crystal  space group  functional  theoretical minimum direct band gap [eV]
CSiO4  Cmmm, #65  HSE03  3.356